DFT results

compound; system; functional; remark; core-level C 1s binding energy (from the vacuum level of the adsorbate-free surface, calibrated to one measured line) [eV]
dehydrated amorphous SiO₂ with strained, exposed Si sites and 1.4 free OH/nm²; "C atom (bonded to 3 H and Al; C-Al 1.95 Å) of intact adsorbed AlMe2(OiPr), coverage 0.69 per nm²"; r2SCAN ΔSCF on r2SCAN+rVV10 geometries; "its lab check passed, but had no case like this; one small patch, and a learned potential made the glass; the surface is metastable, as it has a lower form; at best metastable, as a reacted form is lower"; 289.58